r2SCAN+rVV10 run on adsorbed SiCl4 on β-Si3N4(0001) with surface densities of 6.0 nm⁻² OH and 6.0 nm⁻² NH, adsorbed as the whole molecule, 0.67 per square nanometre (remark: not checked against measurements; the surface is metastable, as it has a lower form) finished: adsorption energy (negative if bound) = -0.41 eV
rev-vdW-DF2//r2SCAN+rVV10 run on Ru(0001), with a quarter layer of O in hcp hollows (2×2), reaction Ru(dmbd)(CO)3 → Ru(dmbd)(CO)2* + CO* (dissociative adsorption; dmbd = 2,3-dimethylbutadiene), 1.01 nm² cell (remark: r2SCAN+rVV10 missed its lab check on barriers) finished: activation energy from the adsorbed state = 0.65 eV, ΔE‡ measured from the infinitely separated reactants = -2.45 eV, reverse barrier = 0.60 eV
r2SCAN+rVV10 run on polar orthorhombic (Pca21) HfO2 with Y on 6.25% of the cation sites, Ti on 3.12% of the cation sites and compensating vacancies on 1.56% of the O sites, stress-free, one quasi-random Hf29Y2TiO63 cell, uniform polarization reversal with the polar and spacer layers swapping roles (remark: not checked against measurements) finished: energy offset of the reversed-polarization state from the starting state, without dopant migration = 7.0 meV per formula unit, Psp (half the switching charge along c) = 49.7 μC cm⁻²
HSE run on oxygen-vacancy–nitrogen complex near the interface of an amorphous Al2O3 film on amorphous InGa3Zn2O8, at a depth of 0.3 Å in amorphous InGa3Zn2O8 from interface 1 (remark: one site in one model; includes a wider rearrangement of the stack; a lower structure may be missing; not checked against measurements) finished: binding energy Eb referenced to an isolated N atom, positive for a bound state, with the defect charge unchanged at +2 = 2.29 eV, nitrogen binding energy (positive when bound, relative to the free atom) for EF at the top of the valence band of amorphous InGa3Zn2O8 = 5.46 eV, E_bind of N (isolated-atom reference, positive = stable against loss of the atom), EF at the amorphous InGa3Zn2O8 CBM = 3.84 eV
ωB97M-V/SMD//B3LYP-D4 run on HF-assisted Ge-Si hydrolysis step in aqueous etching of SiGe (modeled by the GeH2(SiH3)-SiH3 cluster), direct mechanism with no adduct intermediate, 3 additional explicit waters, etchant concentration 1 mol/L (remark: this method missed its lab check; the change with temperature is unreliable; ωB97M-V's barriers for Ge and SiGe are far above those from measured etch rates) finished: largest free energy barrier at 80 °C measured from the reactants or any preceding minimum = 192.0 kJ mol⁻¹, decadic logarithm of the Eyring–Polanyi rate per bond in s⁻¹ at 80 °C with etchant at 1 mol dm⁻³ = -15.5
optB88-vdW//rev-vdW-DF2 run on CH3C adlayer on the Si-terminated CoSi2(111) surface, lateral cell area: 1.12 nm² (remark: not checked against measurements; the surface itself rearranges) finished: mean formation energy per adsorbate at 3.6 per nm², against CH4(g) and H2(g) = 2.28 eV, mean formation energy per adsorbate at 5.4 per nm², against CH4(g) and H2(g) = 2.26 eV, mean formation energy per adsorbate at 6.3 per nm², against CH4(g) and H2(g) = 2.25 eV, mean formation energy per adsorbate at 7.2 per nm², against CH4(g) and H2(g) = 2.28 eV, mean formation energy per adsorbate at 8.1 per nm², against CH4(g) and H2(g) = 2.28 eV
ωB97M-V/SMD//B3LYP-D4 run on transition state 2 of the Si(NH2)F2-NHSiH3 + HF2⁻ reaction in water (Si-N cleavage, silicon nitride cluster model), 3 further explicit waters, etchant at 1 mol/L, associative path; at this point: 2 H transfers finished: Wiberg index of the scissile Si–N bond to the leaving group = 0.60, IAO charge on the central Si atom = 1.94 e, IAO charge q(N) of the leaving atom = -1.06 e
r2SCAN+rVV10 run on polar ZrO2 (Pca2_1, No. 29) with 12.5% overall cation-site La occupancy built up by successively filling adjacent cation layers parallel to the bc plane and 3.12% of the O positions left empty to compensate, fully relaxed Zr28La4O62 supercell, single-domain, x_1 along the long axis and x_3 along P, with P referenced to fluorite (remark: not checked against measurements; a more distorted form of the stress-free polar phase is lower) finished: piezoelectric constant e33 = -0.86 C/m², piezoelectric constant e31 = -0.28 C/m², piezoelectric constant e32 = -2.05 C/m², piezoelectric constant e15 = -0.03 C/m², piezoelectric constant e24 = 0.45 C/m²
PBEsol ΔSCF on r2SCAN+rVV10 geometries run on α-cristobalite SiO2(101) with 4.9 single silanols per nm², Cl atom (in Cl2MoO; bonded to Mo) of the adsorbed product of the step O-MoOCl3* + H → O-MoOCl2* + HCl (earlier: MoOCl4 binds at O-H and loses Cl as HCl), coverage 0.61 per nm² (remark: not checked against measurements; the product may have lower forms) finished: EB(Cl 2p3/2) − EB(Cl 2p3/2, Cl bonded to Mo in MoOCl4 gas) = -1.40 eV
ωB97M-V/SMD//B3LYP-D4 with no outer waters run on [WOF4(H2O)] species in an aqueous medium, distorted octahedral, S = 0 finished: highest occupied orbital eigenvalue εH = -12.825 eV, E(LUMO) (may correspond to a diffuse state) = -1.131 eV, implicit-solvent free energy of solvation = -59.8 kJ mol⁻¹, dipole magnitude = 6.41 D
scalar-relativistic ωB97M-V run on an isolated pair of neutral Li and Ba atoms, lowest electronic state found, classical scattering by the repulsive part of the potential, by centre-of-mass energy (remark: not checked against measurements) finished: MTCS at 100 eV = 2.54 Å², MTCS at 300 eV = 1.28 Å², MTCS at 1000 eV = 0.531 Å², MTCS at 3000 eV = 0.209 Å²
LDA on r2SCAN+rVV10 geometries run on Y substituting for Hf paired with an O vacancy at the 180° domain wall on (100) in polar orthorhombic (Pca2₁) Hf0.5Zr0.5O2, tetragonal pattern of opposite sign on the two sides, aligned polar layers, cation types alternating layer by layer along c, two-site defect carrying charge +1 at (0, 0, 0) and (-0.25, -0.25, -0.25) in the high-symmetry nonpolar cell, 3-coordinate O position, 1 defect per 51 Å² of DW (remark: not checked against measurements; uncorrected for its images' field, which can attract the wall; the defect changes its form as the wall passes) finished: absolute energy difference between the two domains = 0.801 eV